Compound & Symmetry & System & Theory & Remark & Result \\
\hline
MgYAu$_2$ & P6$_3$/mmc, No. 194 & - & WC & - & average DOS within approximately ±0.2 eV of the Fermi level 0.623 states/eV per atom \\
HfSTe & R-3m, No. 166 & - & optB88-vdW & - & average DOS within approximately ±0.2 eV of the Fermi level 0.205 states/eV per atom \\
NbV$_3$ & P4/nmm, No. 129 & at the lattice parameters of HfV$_3$ & AM05 & - & average DOS within approximately ±0.2 eV of the Fermi level 1.650 states/eV per atom \\
NiCuAg & Imma & at 4.5 GPa & HISS & - & average DOS within approximately ±0.2 eV of the Fermi level 0.283 states/eV per atom \\
TaCu$_2$ & Fd-3m, No. 227 & under biaxial strain of +1.6% in the (110) plane & DFT-LDA & - & average DOS within approximately ±0.2 eV of the Fermi level 1.701 states/eV per atom \\
IrCoAl2 & P4/mmm & on the lattice of IrCoGa2 & r²SCAN+SOC & - & average DOS within approximately ±0.2 eV of the Fermi level 0.254 states/eV per atom; maximum spin magnetic moment on a single atom 0.670 μB; highest atom-resolved orbital moment m$_L$ in absolute value 0.019 μB \\
Nb$_2$Co$_7$ & C2/m, No. 12 & - & GGA-PBEsol & - & average DOS within approximately ±0.2 eV of the Fermi level 1.490 states/eV per atom; DOS spin polarization near E$_F$ -45.04 %; maximum spin magnetic moment on a single atom 0.928 μB \\
FePd$_6$Ir & P4/mmm, No. 123 & - & r2SCAN meta-GGA & doubtful & average DOS within approximately ±0.2 eV of the Fermi level 1.029 states/eV per atom; DOS spin polarization near E$_F$ -6.45 %; maximum spin magnetic moment on a single atom 3.523 μB \\